Simulation summary

a stack of amorphous Al2O3 between Pt(111) electrodes, interface 1 / r²SCAN (remark: one small model of the interface) / electrode/dielectric interfacial bond density, Pt (electrode) to Al (oxide): 5.0 per nm² / average Pt-Al bond length at the electrode/oxide interface, from electrode to oxide: 2.56 Å / electrode/dielectric interfacial bond density, Pt (electrode) to O (oxide): 5.0 per nm² / average Pt-O bond length at the electrode/oxide interface, from electrode to oxide: 2.12 Å